First-principles data

According to DFT (PBEsol), SrPbCuO2F2 (Cmcm) has a bulk modulus K of 100 GPa.
At the r²SCAN+D3(BJ) level, AgSb2Cl12 (P-1) shows a bulk modulus K of 15 GPa.
According to MACE-MPA-0 (machine-learned potential), Ga3Al5Sb7As (No. 160) has a bulk modulus K of 53 GPa.
At the MACE-MPA-0 (machine-learned potential) level, SrCaSSe (R3m) shows a bulk modulus K of 48 GPa.
At the SevenNet-l3i5 (machine-learned potential) level, Lu2Ni4InSi3 (No. 115) shows a bulk modulus K of 135 GPa.
At the PET-MAD-S 1.6 (machine-learned potential) level, Ti2CuAl (No. 11) shows a bulk modulus K of 109 GPa.
According to SevenNet-0 (machine-learned potential), Mn2FeCoN4 (I-4) has a bulk modulus K of 243 GPa.
At the DFT (r2SCAN) level, Sr3As2 (R-3c) shows a bulk modulus K of 34 GPa.